Computed values

ωB97M-V/SMD//B3LYP-D4 run on third intermediate in the aqueous cleavage of the Ge-N bond of GeF3-NH2 (a cluster model of the oxidised surface of a nitride of Ge) by acid hydrolysis with H3O⁺, 3 further explicit waters, etchant at 1 mol/L, associative path; at this point: adduct finished: Ge-N Wiberg bond order (bond to the leaving group) = 0.52, IAO charge on the central Ge atom = 1.84 e, IAO atomic charge on the departing N atom = -0.74 e